First-principles data

At the r2SCAN meta-GGA level, monoclinic Pb$_{3}$Be$_{3}$S$_{2}$Se$_{4}$ in Cm (under uniaxial strain of +1.5% in the [010] direction, other dimensions fixed) shows a strong optical absorption onset E$_{onset}$ at 10 μm⁻¹ of 2.426 eV, a reflectance (589 nm) of 28.63 %, a refractive index n (λ = 589 nm) of 3.280, an Im(ñ) at 589 nm of 0.254, a refractive index n (λ = 193 nm) of 1.770 and an Im(ñ) at 193 nm of 1.912. According to HSE06 hybrid DFT, MnMoO4 in P4/nbm (remark: not the ground state) has a strong optical absorption onset E$_{onset}$ at 10 μm⁻¹ of 3.006 eV, a reflectance (589 nm) of 19.36 %, a refractive index n (λ = 589 nm) of 2.571, an Im(ñ) at 589 nm of 0.000, a refractive index n (λ = 193 nm) of 2.449 and an Im(ñ) at 193 nm of 1.246. When MnMoO4 (C2/m) is measured, the refractive index is 2.11 (mean index, strongly birefringent). At the HSE06 hybrid DFT level, tetragonal lithium barium orthosilicate (Li$_{2}$BaSiO$_{4}$) in I$\bar{4}$2m (-2% isotropic strain within the (100) plane) shows a strong optical absorption onset E$_{onset}$ at 10 μm⁻¹ of 7.697 eV, a reflectance (589 nm) of 6.867 %, a refractive index n (λ = 589 nm) of 1.710, an Im(ñ) at 589 nm of 0.000, a refractive index n (λ = 193 nm) of 1.941 and an Im(ñ) at 193 nm of 0.000. According to TASK, In2Ga2Al3P7 in R3m has a strong optical absorption onset E$_{onset}$ at 10 μm⁻¹ of 3.440 eV, a reflectance (589 nm) of 23.81 %, a refractive index n (λ = 589 nm) of 2.906, an Im(ñ) at 589 nm of 0.002, a refractive index n (λ = 193 nm) of 2.234 and an Im(ñ) at 193 nm of 2.740. At the r2SCAN meta-GGA level, K2Zr2O5 in C2/m (on the lattice of K2Ti2O5) shows a strong optical absorption onset E$_{onset}$ at 10 μm⁻¹ of 5.432 eV, a reflectance (589 nm) of 9.611 %, a refractive index n (λ = 589 nm) of 1.899, an Im(ñ) at 589 nm of 0.000, a refractive index n (λ = 193 nm) of 2.465 and an Im(ñ) at 193 nm of 0.435. At the GAM level, orthorhombic lead metaniobate (PbNb$_{2}$O$_{6}$) in Pmma shows a strong optical absorption onset E$_{onset}$ at 10 μm⁻¹ of 2.701 eV, a reflectance (589 nm) of 23.97 %, a refractive index n (λ = 589 nm) of 2.918, an Im(ñ) at 589 nm of 0.000, a refractive index n (λ = 193 nm) of 1.674 and an Im(ñ) at 193 nm of 1.094. Measurements on PbNb2O6 (changbaiite (trigonal), R3m) find a refractive index of 2.476 (at 589 nm, in the basal plane). At the r2SCAN meta-GGA level, Ta2O5 in C2/m (at 6 GPa) shows a strong optical absorption onset E$_{onset}$ at 10 μm⁻¹ of 3.731 eV, a reflectance (589 nm) of 16.11 %, a refractive index n (λ = 589 nm) of 2.341, an Im(ñ) at 589 nm of 0.000, a refractive index n (λ = 193 nm) of 2.057 and an Im(ñ) at 193 nm of 1.147. When Ta2O5 (phase not stated) at ambient pressure is measured, the refractive index is 2.28 (at 400 nm). According to r²SCAN0+SOC, orthorhombic NaLi$_{3}$ZrSe$_{2}$S$_{2}$ in Cmm2 has a strong optical absorption onset E$_{onset}$ at 10 μm⁻¹ of 5.226 eV, a reflectance (589 nm) of 10.42 %, a refractive index n (λ = 589 nm) of 1.953, an Im(ñ) at 589 nm of 0.000, a refractive index n (λ = 193 nm) of 2.395 and an Im(ñ) at 193 nm of 1.292. At the DD-RSH-CAM level, tetragonal Ca$_{3}$Ga$_{2}$O$_{6}$ in I4/mmm shows a strong optical absorption onset E$_{onset}$ at 10 μm⁻¹ of 5.725 eV, a reflectance (589 nm) of 7.963 %, a refractive index n (λ = 589 nm) of 1.786, an Im(ñ) at 589 nm of 0.000, a refractive index n (λ = 193 nm) of 1.985 and an Im(ñ) at 193 nm of 0.130. At the RS-DDH level, tetragonal ZnHfN$_{2}$ in I4$_{1}$/amd shows a strong optical absorption onset E$_{onset}$ at 10 μm⁻¹ of 3.646 eV, a reflectance (589 nm) of 24.78 %, a refractive index n (λ = 589 nm) of 2.982, an Im(ñ) at 589 nm of 0.000, a refractive index n (λ = 193 nm) of 2.030 and an Im(ñ) at 193 nm of 1.922. According to OFR2, tetragonal Sr$_{2}$Ca$_{2}$Bi$_{2}$Se in I4/mmm (at 4 GPa) has a strong optical absorption onset E$_{onset}$ at 10 μm⁻¹ of 1.482 eV, a reflectance (589 nm) of 39.23 %, a refractive index n (λ = 589 nm) of 3.931, an Im(ñ) at 589 nm of 1.248, a refractive index n (λ = 193 nm) of 0.951 and an Im(ñ) at 193 nm of 1.528. At the DFT (PBEsol) level, tetragonal CuGa$_{2}$PSe$_{2}$ in I$\bar{4}$m2 shows a strong optical absorption onset E$_{onset}$ at 10 μm⁻¹ of 1.554 eV, a reflectance (589 nm) of 31.82 %, a refractive index n (λ = 589 nm) of 3.401, an Im(ñ) at 589 nm of 0.765, a refractive index n (λ = 193 nm) of 1.903 and an Im(ñ) at 193 nm of 2.599. At the TASK level, cubic SiC$_{2}$N$_{4}$ in Pn$\bar{3}$m (+3.6% biaxial strain in (111), no Poisson relaxation) shows a strong optical absorption onset E$_{onset}$ at 10 μm⁻¹ of 5.536 eV, a reflectance (589 nm) of 5.150 %, a refractive index n (λ = 589 nm) of 1.587, an Im(ñ) at 589 nm of 0.000, a refractive index n (λ = 193 nm) of 1.563 and an Im(ñ) at 193 nm of 1.229. According to evGW@r²SCAN, perovskite magnesium metagermanate in Pnma has a strong optical absorption onset E$_{onset}$ at 10 μm⁻¹ of 6.842 eV, a reflectance (589 nm) of 7.841 %, a refractive index n (λ = 589 nm) of 1.778, an Im(ñ) at 589 nm of 0.000, a refractive index n (λ = 193 nm) of 2.097 and an Im(ñ) at 193 nm of 0.029. Experimentally, MgGeO3 (phase not stated) has a refractive index of 1.741 (at 589 nm, least principal value). At the HSEsol level, rhombohedral LiCa$_{2}$AgCl$_{6}$ in R3 (at 0.5 GPa) shows a strong optical absorption onset E$_{onset}$ at 10 μm⁻¹ of 6.442 eV, a reflectance (589 nm) of 7.447 %, a refractive index n (λ = 589 nm) of 1.751, an Im(ñ) at 589 nm of 0.000, a refractive index n (λ = 193 nm) of 2.310 and an Im(ñ) at 193 nm of 0.127. According to HSE12s, triclinic tungsten thiotetrabromide (WSBr$_{4}$) in P$\bar{1}$ has a strong optical absorption onset E$_{onset}$ at 10 μm⁻¹ of 2.324 eV, a reflectance (589 nm) of 25.62 %, a refractive index n (λ = 589 nm) of 3.049, an Im(ñ) at 589 nm of 0.037, a refractive index n (λ = 193 nm) of 1.790 and an Im(ñ) at 193 nm of 0.803. According to DFT (PBEsol), pyrite titanium dioxide has a strong optical absorption onset E$_{onset}$ at 10 μm⁻¹ of 2.223 eV, a reflectance (589 nm) of 37.69 %, a refractive index n (λ = 589 nm) of 4.167, an Im(ñ) at 589 nm of 0.232, a refractive index n (λ = 193 nm) of 2.228 and an Im(ñ) at 193 nm of 1.827. Experiment gives TiO2 (phase not stated) a refractive index of 2.853 (single crystal, at 435.8 nm, 298 K). According to HSE06 hybrid DFT, orthorhombic Al$_{4}$GeO$_{4}$ in Cmc2$_{1}$ has a strong optical absorption onset E$_{onset}$ at 10 μm⁻¹ of 4.626 eV, a reflectance (589 nm) of 11.10 %, a refractive index n (λ = 589 nm) of 1.999, an Im(ñ) at 589 nm of 0.000, a refractive index n (λ = 193 nm) of 1.953 and an Im(ñ) at 193 nm of 1.562. According to r2SCAN meta-GGA, cubic Pb$_{2}$YSbO$_{6}$ in Fm$\bar{3}$m (cell parameters taken from Ba$_{2}$YSbO$_{6}$) has a strong optical absorption onset E$_{onset}$ at 10 μm⁻¹ of 3.729 eV, a reflectance (589 nm) of 18.26 %, a refractive index n (λ = 589 nm) of 2.492, an Im(ñ) at 589 nm of 0.000, a refractive index n (λ = 193 nm) of 1.941 and an Im(ñ) at 193 nm of 1.872. According to rev-vdW-DF2, orthorhombic indium selenide chloride (InSeCl) in Pmmn has a strong optical absorption onset E$_{onset}$ at 10 μm⁻¹ of 2.284 eV, a reflectance (589 nm) of 28.53 %, a refractive index n (λ = 589 nm) of 3.265, an Im(ñ) at 589 nm of 0.289, a refractive index n (λ = 193 nm) of 1.812 and an Im(ñ) at 193 nm of 1.653. According to r2SCAN meta-GGA, cubic silver phosphate (Ag$_{3}$PO$_{4}$) in P$\bar{4}$3n (uniaxial strain ε = -1.6% along [001]) has a strong optical absorption onset E$_{onset}$ at 10 μm⁻¹ of 4.134 eV, a reflectance (589 nm) of 12.57 %, a refractive index n (λ = 589 nm) of 2.096, an Im(ñ) at 589 nm of 0.058, a refractive index n (λ = 193 nm) of 2.013 and an Im(ñ) at 193 nm of 0.945. Experiment gives unstrained Ag3PO4 (cubic H2_1, P-43n) a refractive index of 1.975 (at 589 nm). According to r2SCAN meta-GGA, chalcopyrite MgSiAs2 in I-42d has a strong optical absorption onset E$_{onset}$ at 10 μm⁻¹ of 2.611 eV, a reflectance (589 nm) of 31.26 %, a refractive index n (λ = 589 nm) of 3.536, an Im(ñ) at 589 nm of 0.007, a refractive index n (λ = 193 nm) of 1.617 and an Im(ñ) at 193 nm of 2.451. According to r2SCAN meta-GGA, cubic GeSiO$_{3}$ in Pm$\bar{3}$m has a strong optical absorption onset E$_{onset}$ at 10 μm⁻¹ of 3.787 eV, a reflectance (589 nm) of 20.37 %, a refractive index n (λ = 589 nm) of 2.645, an Im(ñ) at 589 nm of 0.000, a refractive index n (λ = 193 nm) of 2.014 and an Im(ñ) at 193 nm of 1.786. According to r²SCAN+D3(BJ), TlGaCl6 in C2 has a strong optical absorption onset E$_{onset}$ at 10 μm⁻¹ of 3.212 eV, a reflectance (589 nm) of 12.76 %, a refractive index n (λ = 589 nm) of 2.112, an Im(ñ) at 589 nm of 0.000, a refractive index n (λ = 193 nm) of 1.745 and an Im(ñ) at 193 nm of 0.474. According to DFT (PBEsol), monoclinic Cu$_{2}$HfSSe$_{2}$ in C2/m has a strong optical absorption onset E$_{onset}$ at 10 μm⁻¹ of 1.623 eV, a reflectance (589 nm) of 38.94 %, a refractive index n (λ = 589 nm) of 3.916, an Im(ñ) at 589 nm of 1.220, a refractive index n (λ = 193 nm) of 2.101 and an Im(ñ) at 193 nm of 1.838. According to sX-LDA, Sc3AsS3 in Cm has a strong optical absorption onset E$_{onset}$ at 10 μm⁻¹ of 2.665 eV, a reflectance (589 nm) of 20.98 %, a refractive index n (λ = 589 nm) of 2.691, an Im(ñ) at 589 nm of 0.000, a refractive index n (λ = 193 nm) of 1.334 and an Im(ñ) at 193 nm of 1.384. According to DFT (PBEsol), TiSn4C5 in P3m1 has a strong optical absorption onset E$_{onset}$ at 10 μm⁻¹ of 2.059 eV, a reflectance (589 nm) of 39.32 %, a refractive index n (λ = 589 nm) of 4.269, an Im(ñ) at 589 nm of 0.613, a refractive index n (λ = 193 nm) of 1.946 and an Im(ñ) at 193 nm of 2.274. At the DFT (PBEsol) level, monoclinic bismuth selenide (Bi$_{2}$Se$_{3}$) in P2$_{1}$/m shows a strong optical absorption onset E$_{onset}$ at 10 μm⁻¹ of 1.391 eV, a reflectance (589 nm) of 56.00 %, a refractive index n (λ = 589 nm) of 6.090, an Im(ñ) at 589 nm of 2.257, a refractive index n (λ = 193 nm) of 1.028 and an Im(ñ) at 193 nm of 1.343. At the TASK level, orthorhombic HRhS$_{2}$ in Pmn2$_{1}$ shows a strong optical absorption onset E$_{onset}$ at 10 μm⁻¹ of 1.125 eV, a reflectance (589 nm) of 30.10 %, a refractive index n (λ = 589 nm) of 2.606, an Im(ñ) at 589 nm of 1.382, a refractive index n (λ = 193 nm) of 1.577 and an Im(ñ) at 193 nm of 1.132. According to SCAN+rVV10, monoclinic Y$_{2}$Sc$_{2}$InN$_{5}$ in C2/m has a strong optical absorption onset E$_{onset}$ at 10 μm⁻¹ of 2.334 eV, a reflectance (589 nm) of 30.01 %, a refractive index n (λ = 589 nm) of 3.408, an Im(ñ) at 589 nm of 0.214, a refractive index n (λ = 193 nm) of 2.444 and an Im(ñ) at 193 nm of 1.600. According to SCAN, trigonal Bi$_{2}$GeN$_{2}$O$_{2}$ in P$\bar{3}$m1 has a strong optical absorption onset E$_{onset}$ at 10 μm⁻¹ of 2.232 eV, a reflectance (589 nm) of 31.14 %, a refractive index n (λ = 589 nm) of 3.491, an Im(ñ) at 589 nm of 0.327, a refractive index n (λ = 193 nm) of 1.675 and an Im(ñ) at 193 nm of 1.694. According to HSE06 hybrid DFT, NiAs-type BaO in P63/mmc (-1.6% biaxial strain in the (11-20) plane) has a strong optical absorption onset E$_{onset}$ at 10 μm⁻¹ of 5.136 eV, a reflectance (589 nm) of 10.96 %, a refractive index n (λ = 589 nm) of 1.990, an Im(ñ) at 589 nm of 0.000, a refractive index n (λ = 193 nm) of 2.442 and an Im(ñ) at 193 nm of 0.828. As measured, unstrained BaO (Fm-3m) has a refractive index of 1.98 (at 589.3 nm, 293 K).